Formula  Case  Method  Isotropic ¹⁷O hyperfine coupling a [MHz]  Axial ¹⁷O hyperfine coupling b (A∥ = a + 2b) [MHz]  Quadrupole coupling eQVzz/h of ¹⁷O [MHz]  Field-gradient asymmetry η  Net spin on the atom (in its Voronoi cell) [electrons]  Net s spin on the atom (in its PAW sphere) [electrons]
m-hafnium oxide  Ag(Hf) center, charge +2, spin 1/2, about C1 symmetry, nucleus: O with 3 Hf at 2.15 to 2.21 Å, with the most spin  HSE06  -48.8  -120  -12.9  0.05  0.777  0.012